Calculated properties

Calculations on V_{Al}^× (site 1 of 2) in NbTaAl2O8 (space group Cm) (36-site supercell) with DFT-PBEsol yield a total spin moment m_s of the cell of 3 μ_B and a highest spin moment of any atom of 0.448 μ_B.

With DFT (r2SCAN), we obtain for Sb_{S} (site 2 of 6) in scandium sesquisulfide (space group P-1) (site fraction 1/24) a total spin moment m_s of the cell of 1 μ_B and a highest spin moment of any atom of 0.376 μ_B.

Calculations on Ca_{Fe} (site 1 of 2) in ferrosoferric oxide (space group Amm2) (site fraction 1/18) with HISS yield a total spin moment m_s of the cell of 4 μ_B and a highest spin moment of any atom of 4.187 μ_B.

With rev-vdW-DF2, we obtain for Mn_{Ge} in germanium(IV) sulfide (space group P42/nmc) (site fraction 1/8) a total spin moment m_s of the cell of 0.953 μ_B and a highest spin moment of any atom of 0.798 μ_B.

With vdW-DF-C09, we obtain for Mo_{Si} in β-YDS (site fraction 1/6) a total spin moment m_s of the cell of 2 μ_B and a highest spin moment of any atom of 1.434 μ_B.

Calculations on V_{P}^× (site 5 of 7) in AlGa7P7As (space group Cm) (32-site supercell) with DFT-PBEsol (remark: doubtful) yield a total spin moment m_s of the cell of 0.106 μ_B and a highest spin moment of any atom of 0.016 μ_B.

With DFT-PBEsol, we obtain for V_{Ge}^× (site 2 of 2) in LaGe2NbO8 (space group I-4) (60-site supercell) a total spin moment m_s of the cell of 4 μ_B and a highest spin moment of any atom of 0.461 μ_B.

With vdW-DF-cx, we obtain for Sc_{Sr} in MgSrSi (space group Pnma) (site fraction 1/16) (remark: doubtful) a total spin moment m_s of the cell of 0.001 μ_B and a highest spin moment of any atom of 0.000 μ_B.

With rVV10, we obtain for a neutral H vacancy in BaHAt (space group P4/nmm) (24-atom cell) a total spin moment m_s of the cell of 0.999 μ_B and a highest spin moment of any atom of 0.028 μ_B.

With DFT-PBEsol, we obtain for N_{O} in BaH4O2Br2 (space group C2/c) (site fraction 1/16) a total spin moment m_s of the cell of 1 μ_B.

Calculations on V_{In}^× in InAgGeSe4 (space group I-4) (35-site supercell) with r²SCAN+D3(BJ)-ATM yield a total spin moment m_s of the cell of 1 μ_B and a highest spin moment of any atom of 0.264 μ_B.

Calculations on Zn_{Li} in BaLiSb (space group P63/mmc) (site fraction 1/8) with DFT-PBEsol (remark: doubtful) yield a total spin moment m_s of the cell of 0.200 μ_B and a highest spin moment of any atom of 0.013 μ_B.

Calculations on Sc substituting for Cd in stannite Cu2CdSiTe4 (space group I-42m) (1 in 4) with DFT-PBEsol (remark: doubtful) yield a total spin moment m_s of the cell of 0.259 μ_B and a highest spin moment of any atom of 0.118 μ_B.

Calculations on V_{Zn}^× in ZnLiCl3 (space group C2/m) (30-site supercell) with r²SCAN+D3(BJ) yield a total spin moment m_s of the cell of 2 μ_B and a highest spin moment of any atom of 0.861 μ_B.

Calculations on V_{N}^× (next to 3 Mg and 3 Mo) in Mo2ZnMgN4 (space group P-3m1) (32-site supercell) with hybrid DFT (HSE06) yield a total spin moment m_s of the cell of 1 μ_B and a highest spin moment of any atom of 0.280 μ_B.

Calculations on O_{F} (site 1 of 2) in silver fluoroborate (space group Cmcm) (site fraction 1/24) with PBEsol+SOC yield a total spin moment m_s of the cell of 0.989 μ_B, a highest spin moment of any atom of 0.287 μ_B and a magnitude of the largest atomic orbital magnetic moment of 0.097 μ_B.